First-principles data

[LDA] monoclinic NbW3Se2S2Te4 [No. 6] (remark: doubtful): density of states within about 0.4 eV of the Fermi level = 0.311 states/eV per atom
[SCAN] rhombohedral ordered Sn0.25Ge0.625Si0.125 [No. 160], neutral Ge vacancy (V_Ge) (site 1 of 5), calculated in a cell of 32 atoms: density of states within about 0.4 eV of the Fermi level = 0.221 states/eV per atom
[PBE] rhombohedral ordered Hf0.2Zr0.8N [No. 166], O-for-N substitution (O_N) (site 3 of 3), with 6.67% oxygen: density of states within about 0.4 eV of the Fermi level = 0.341 states/eV per atom
[PBEsol] rhombohedral Hf2Zr2C3N [No. 166], neutral C vacancy (V_C) (next to 3 Hf and 3 Zr), calculated in a cell of 32 atoms: density of states within about 0.4 eV of the Fermi level = 0.216 states/eV per atom
[PBEsol] orthorhombic BaMg14Ga [No. 38], Li-for-Mg substitution (Li_Mg) (site 1 of 7), 1 in every 28 substituted: density of states within about 0.4 eV of the Fermi level = 0.443 states/eV per atom
[LAK] BaSrTi2Te6 [P-6m2]: density of states within about 0.4 eV of the Fermi level = 0.392 states/eV per atom
[PBE] orthorhombic CuHg3S4 [No. 25], Ga-for-Hg substitution (Ga_Hg) (site 2 of 2), with 16.7% gallium (remark: doubtful: the average over energy may be far from the value at the Fermi level itself, and can even change the other way): density of states within about 0.4 eV of the Fermi level = 0.246 states/eV per atom
[PBE+D3(BJ)] trigonal TiVS4 [No. 164], neutral vanadium vacancy (Vac_V), biaxially strained by -2.4% in the (0001) plane, cell of 24 atoms: density of states within about 0.4 eV of the Fermi level = 0.426 states/eV per atom
[LDA] hexagonal MoNbTe4 [No. 187]: density of states within about 0.4 eV of the Fermi level = 0.474 states/eV per atom
[r2SCAN] rhombohedral Rh3Pb2Se2 [No. 166], Al-for-Pb substitution (Al_Pb) (6-fold site), 1 in every 8 substituted: density of states within about 0.4 eV of the Fermi level = 0.431 states/eV per atom
[PBE] hexagonal WN [No. 194]: density of states within about 0.4 eV of the Fermi level = 0.344 states/eV per atom
[PBE+D3(BJ)] trigonal TaMoSSe3 [No. 156] (remark: doubtful): density of states within about 0.4 eV of the Fermi level = 0.380 states/eV per atom
[PBE] rhombohedral SnCSi6 [No. 160], Al-for-C substitution (Al_C), 1 in every 4 substituted (remark: doubtful): density of states within about 0.4 eV of the Fermi level = 0.152 states/eV per atom
[vdW-DF-C09] orthorhombic NbAl [No. 65], Zn-for-Al substitution (Zn_Al) (site 2 of 2), with 16.7% zinc: density of states within about 0.4 eV of the Fermi level = 0.542 states/eV per atom
[r2SCAN] trigonal Ta2CN [No. 156], -3% biaxial strain in the (0001) plane: density of states within about 0.4 eV of the Fermi level = 0.485 states/eV per atom
[rev-vdW-DF2] trigonal TaMoSTe3 [No. 156] (remark: doubtful): density of states within about 0.4 eV of the Fermi level = 0.495 states/eV per atom
[PBE] tetragonal ordered Hf0.5Ti0.5N [No. 123], Zr-for-Ti substitution (Zr_Ti), with 25% zirconium: density of states within about 0.4 eV of the Fermi level = 0.397 states/eV per atom
[LDA] orthorhombic TiSi [No. 65]: density of states within about 0.4 eV of the Fermi level = 0.598 states/eV per atom
[LDA] cubic TiMo [No. 221]: density of states within about 0.4 eV of the Fermi level = 1.507 states/eV per atom
[PBE] rhombohedral Ti3Cr2N5 [No. 166], C-for-N substitution (C_N) (next to 6 Ti), with 20% carbon (remark: not the ground state): density of states within about 0.4 eV of the Fermi level = 0.434 states/eV per atom, spin polarisation near the Fermi level = 22.06 %, net spin moment of the cell = 4.992 μB, largest spin moment on one atom = 2.181 μB
[LAK] hexagonal CaCuP [No. 194]: density of states within about 0.4 eV of the Fermi level = 0.138 states/eV per atom
[PBE] trigonal In2Ga4N3As3 [No. 156], neutral As-on-In antisite (As_In) (3-fold site), calculated in a cell of 36 atoms: density of states within about 0.4 eV of the Fermi level = 0.173 states/eV per atom
[PBEsol] trigonal Ge2SbGaTe5 [No. 156]: density of states within about 0.4 eV of the Fermi level = 0.344 states/eV per atom
[PBE] YB4 [P4/mbm]: density of states within about 0.4 eV of the Fermi level = 0.113 states/eV per atom
[rev-vdW-DF2] monoclinic Li2ScTaS4 [No. 10]: density of states within about 0.4 eV of the Fermi level = 0.340 states/eV per atom
[PBEsol] In3GaAs2Sb2 [Pm], neutral In interstitial, 32-atom cell: density of states within about 0.4 eV of the Fermi level = 0.403 states/eV per atom
[PBEsol] tetragonal V2H [No. 141]: density of states within about 0.4 eV of the Fermi level = 0.680 states/eV per atom
[PBE+D3(BJ)] GeSi3C3Sn [P3m1], neutral Cu interstitial, 32-atom cell: density of states within about 0.4 eV of the Fermi level = 0.140 states/eV per atom
[r2SCAN] tetragonal FeNiB2 [No. 119]: density of states within about 0.4 eV of the Fermi level = 0.412 states/eV per atom, spin polarisation near the Fermi level = -2.55 %, largest spin moment on one atom = 1.484 μB
[PBEsol] cubic NiRuCuAl [No. 216], Pd-for-Ni substitution (Pd_Ni), 1 in every 8 substituted: density of states within about 0.4 eV of the Fermi level = 1.055 states/eV per atom, spin polarisation near the Fermi level = -28.47 %, net spin moment of the cell = 5.768 μB, largest spin moment on one atom = 0.462 μB
[PBE] orthorhombic Ag4In2SnSb [No. 25]: density of states within about 0.4 eV of the Fermi level = 0.374 states/eV per atom
[LDA] monoclinic Hf6ZrN7 [No. 12], C-for-N substitution (C_N) (site 2 of 4), with 14.3% carbon: density of states within about 0.4 eV of the Fermi level = 0.282 states/eV per atom